DFT results

According to MACE-MPA-0 (machine-learned potential), hexagonal Ba₂PtIrSb₂ (space group P6̄m2) has a formation energy from the elements of -0.7 eV per atom.
According to PET-MAD-S 1.6 (machine-learned potential), orthorhombic Ba₃SiAlSn₂ (space group Imm2) has a formation energy from the elements of -0.7 eV per atom.